DFT-PBEsol gives ordered Mg₀.₅Cd₀.₂₅Zn₀.₂₅O in R3m an elastic Debye temperature of 554.8 K.

SevenNet-l3i5 (machine-learned potential) gives IrO₄Ru in Cmmm (1:1 superlattice) an elastic Debye temperature of 431.5 K.